formula & case & theory & remark & core-level Hf 4f7/2 binding-energy shift (relative to the substrate's own line) [eV] \\
\hline
a-HfO2 (6.7 F/nm²) & surface Hf atom (bonded to 7 O, and to F of the adsorbate; 4.5 Å below the adsorbate-free surface's top heavy atom) beside reacted ClF3 (split into ClF2 (on Hf) and F (on Hf)), surface coverage 0.84 nm⁻² & HSE06 ΔSCF on r²SCAN+rVV10 geometries & its lab check passed, but had no case like this; one small patch, and a learned potential made the glass; the surface is metastable, as it has a lower form; other products may be lower; less sure for a transition metal in a compound & 0.15 \\